DFT results

PET-OMat-S (machine-learned potential) run on rhombohedral Ba2TiBiSe6 (R-3, #148) finished: elastic constant C11 = 66.81 GPa, elastic constant C12 = 51.13 GPa, elastic constant C13 = 32.98 GPa, elastic constant C33 = 51.05 GPa, elastic constant C44 = 1.28 GPa
DFT-PBEsol run on bcc Fe (Im-3m, #229), under biaxial strain of +1% in the (110) plane finished: orbital moment of the most magnetic element = 0.045 μB, energy relative to the unstrained cell = 2.716 meV/atom, mean in-plane stress, positive in tension = 3.747 GPa